Calculated properties

crystal, symmetry, system, functional, remark, result
Ni1 Si1 Zr1, "Pnma, no. 62", "neutral Si vacancy, cell size N_atoms = 24", PBEsol, -, D(E) averaged from about 0.4 eV below to about 0.4 eV above EF 0.608 states/eV per atom
Ag1 Ga1 Sc1, "P-6m2, no. 187", "neutral Sc vacancy, cell size N_atoms = 36", PBEsol, -, D(E) averaged from about 0.4 eV below to about 0.4 eV above EF 0.603 states/eV per atom
Co3 Ir3 Nb2, "Fmmm, no. 69", -, HSE06, -, D(E) averaged from about 0.4 eV below to about 0.4 eV above EF 0.327 states/eV per atom; NbIr3–NbCo3 mixing energy (Pm-3m endmembers as reference) 16.57 meV/atom
L12 TiRh3, -, "W at the Ti position, 1/8 substitution", r2SCAN, -, D(E) averaged from about 0.4 eV below to about 0.4 eV above EF 0.753 states/eV per atom
Hf5 Se7 Te3, "P3m1, no. 156", "neutral Te vacancy (site 3 of 3), cell size N_atoms = 45", OFR2, -, D(E) averaged from about 0.4 eV below to about 0.4 eV above EF 0.301 states/eV per atom
O1 Zr3, "R-3c, no. 167", "Na at the Zr position, 1/24 substitution", PBEsol, -, D(E) averaged from about 0.4 eV below to about 0.4 eV above EF 0.667 states/eV per atom
L21 MnCo2Sn, -, "Mg at the Mn position, 1/8 substitution", PBEsol, -, D(E) averaged from about 0.4 eV below to about 0.4 eV above EF 0.494 states/eV per atom; electron spin polarization in an energy window around EF 43.20 %; net magnetic moment of the simulation cell (spin only) 35.29 μ_B; highest spin magnetic moment among all atomic sites 3.165 μ_B
Al6 Ga2 N7 P1, "P3m1, no. 156", "Hg at the Al position (site 6 of 6), 1/18 substitution", HSE06, -, D(E) averaged from about 0.4 eV below to about 0.4 eV above EF 0.019 states/eV per atom
Co3 Ni2 Ru1 Si4, "P2/m, no. 10", -, PBEsol, -, D(E) averaged from about 0.4 eV below to about 0.4 eV above EF 0.674 states/eV per atom
Cu2 P3 Sb1 Sn2, "C2, no. 5", -, r2SCAN, -, D(E) averaged from about 0.4 eV below to about 0.4 eV above EF 0.407 states/eV per atom
Mn, "Cmcm, no. 63", "neutral single vacancy (11-fold site), cell size N_atoms = 24", r2SCAN, doubtful, D(E) averaged from about 0.4 eV below to about 0.4 eV above EF 0.936 states/eV per atom; electron spin polarization in an energy window around EF -3.20 %; net magnetic moment of the simulation cell (spin only) 8.004 μ_B; highest spin magnetic moment among all atomic sites 3.015 μ_B
NbPdGe, P-62m, "neutral Nb-on-Pd antisite, 27-atom cell", PBEsol, -, D(E) averaged from about 0.4 eV below to about 0.4 eV above EF 0.632 states/eV per atom
In3 Se8 Ti1 Zr3, "R-3m, no. 166", "neutral In vacancy, cell size N_atoms = 30", r2SCAN, -, D(E) averaged from about 0.4 eV below to about 0.4 eV above EF 0.545 states/eV per atom
Ca2 P3 Pd2 Pt2, "I-4m2, no. 119", "neutral Ca-on-Pt antisite defect, cell size N_atoms = 36", OFR2, -, D(E) averaged from about 0.4 eV below to about 0.4 eV above EF 0.364 states/eV per atom
Ag2 Ga1 Y3, "P4/mmm, no. 123", -, r²SCAN+rVV10, -, D(E) averaged from about 0.4 eV below to about 0.4 eV above EF 0.635 states/eV per atom
C2 Ge1 Si4, "Cm, no. 8", -, r2SCAN, -, D(E) averaged from about 0.4 eV below to about 0.4 eV above EF 0.164 states/eV per atom
Ag1 Ba2 Pd3 Sb4, "P-4m2, no. 115", "neutral Ag interstitial, cell size N_atoms = 30", r²SCAN+SOC, -, D(E) averaged from about 0.4 eV below to about 0.4 eV above EF 0.399 states/eV per atom
Ni3 W1, "Pm-3n, no. 223", "Pt at the Ni position, 8.33% Pt doping", HSE06, -, D(E) averaged from about 0.4 eV below to about 0.4 eV above EF 0.315 states/eV per atom
Ge1 Ni1 Pd1, "P4/nmm, no. 129", "Pb at the Pd position, 1/8 substitution", LDA, -, D(E) averaged from about 0.4 eV below to about 0.4 eV above EF 0.405 states/eV per atom
Mg3Y3PtCuAl, P3, -, r²SCAN+rVV10, -, D(E) averaged from about 0.4 eV below to about 0.4 eV above EF 0.658 states/eV per atom
Al1 Cu1 Pt1 Ti1, "F-43m, no. 216", "neutral interstitial H, cell size N_atoms = 32", HSE06, -, D(E) averaged from about 0.4 eV below to about 0.4 eV above EF 0.161 states/eV per atom
Al4 Cu1 Pd2, "P4/mmm, no. 123", "Ge at the Al position, 1/16 substitution", HISS, -, D(E) averaged from about 0.4 eV below to about 0.4 eV above EF 0.234 states/eV per atom
Fe1 Ga1 Mo1, "P-62m, no. 189", "vanadium at the Mo position, 1/9 substitution", SCAN+rVV10, "doubtful: the average over energy may be far from the value at the Fermi level itself, and can even change the other way", D(E) averaged from about 0.4 eV below to about 0.4 eV above EF 0.491 states/eV per atom
Mn3Ge, P63/mmc, "Ga substituting for Ge, 16.7% Ga", PBEsol, doubtful, D(E) averaged from about 0.4 eV below to about 0.4 eV above EF 1.268 states/eV per atom; electron spin polarization in an energy window around EF 41.36 %; net magnetic moment of the simulation cell (spin only) 25.14 μ_B; highest spin magnetic moment among all atomic sites 1.430 μ_B
As2 Ga3 In1 N2, "Pm, no. 6", -, r2SCAN, -, D(E) averaged from about 0.4 eV below to about 0.4 eV above EF 0.084 states/eV per atom
Cu1 Rh2 Si1, "Fm-3m, no. 225", -, r2SCAN, -, D(E) averaged from about 0.4 eV below to about 0.4 eV above EF 0.417 states/eV per atom
Ge5 Ni4 Pd4 Si3, "Pm, no. 6", "Cu at the Ni position (next to 5 Ge, 3 Ni, 1 Pd and 1 Si), 1/8 substitution", PBEsol, -, D(E) averaged from about 0.4 eV below to about 0.4 eV above EF 0.313 states/eV per atom
Y2Pt4InGa, P-3m1, "Zn substituting for Pt (next to 3 Ga, 4 Pt and 4 Y), 6.25% Zn", PBEsol, -, D(E) averaged from about 0.4 eV below to about 0.4 eV above EF 0.485 states/eV per atom
As4 La8 P1 Se3, "R-3m, no. 166", -, HSE06, -, D(E) averaged from about 0.4 eV below to about 0.4 eV above EF 0.272 states/eV per atom
Bi1 La1 Pd6, "P4/mmm, no. 123", "Si at the Bi position, 1/4 substitution", optB88-vdW, -, D(E) averaged from about 0.4 eV below to about 0.4 eV above EF 0.365 states/eV per atom
Hf3 Pd1 Sb2 Zr3, "P31m, no. 157", "neutral Hf vacancy, cell size N_atoms = 27", PBEsol, -, D(E) averaged from about 0.4 eV below to about 0.4 eV above EF 0.779 states/eV per atom
Al4 Ca2 In1 Pt3, "P-4m2, no. 115", -, r²SCAN+SOC, -, D(E) averaged from about 0.4 eV below to about 0.4 eV above EF 0.445 states/eV per atom